low-density amorphous InGaZnO4 (4.75 g/cm³), O atom (bonded to 3 In; 3.28 Å from the defect) at an O vacancy holding one H (charge +1; as H on metal; the missing O was bonded to 3 In; nearest metals In at 2.2 Å, In at 2.2 Å, In at 3.0 Å, Zn at 3.2 Å and In at 3.7 Å) by LAK on r²SCAN geometries (remark: such values missed their lab check; a learned potential made the glass; the sign means little, as η is near 1) => quadrupole coupling C_Q of ¹⁷O -3.78 MHz